Calculated properties

strontium calcium selenide (Sr5CaSe6) (C2/m); r2SCAN + spin-orbit coupling; r2SCAN+SOC band gap: 2.48 eV
AgYTeSe (Cmm2); r2SCAN + spin-orbit coupling; r2SCAN+SOC band gap: 0.97 eV